## dicobalt arsenide (P4/nmm)
PBEsol results
ρ: 9.011 g cm⁻³
⟨d_NN⟩: 2.270 Å
a-axis lattice constant: 3.508 Å
lattice parameter c: 5.773 Å
d_avg (Co site to first-shell neighbours): 2.521 Å
experiment: Co2As (phase not stated): density 8.28 g/cm³